First-principles data

Task: estimate the DFT (r2SCAN) result for Pb2S3Sr (#164).
Answer: max(⟨m_e*⟩, ⟨m_h*⟩) 0.35 m_0

Task: estimate the r²SCAN+rVV10 result for In2PbSe4 (#66).
Answer: max(⟨m_e*⟩, ⟨m_h*⟩) 1.03 m_0